Calculated properties

When the gas-phase reaction GeEtCl3 → GeHCl3 + C2H4 is calculated with transition-state theory on PBE0-D3(BJ) (remark: not checked against measurements), the log10 of the high-pressure-limit rate constant in s⁻¹ at 200 °C is -27.0, the log10 of the high-pressure-limit rate constant in s⁻¹ at 300 °C is -20.0 and the log10 of the high-pressure-limit rate constant in s⁻¹ at 400 °C is -15.1.
We ran r2SCAN on Mo self-diffusion along the Σ17 (530)[001] symmetric tilt grain boundary in bcc Mo (remark: this method missed its lab check; may depend on the cell's width) and found that its activation energy in the easiest direction minus the bulk value is -2.14 eV.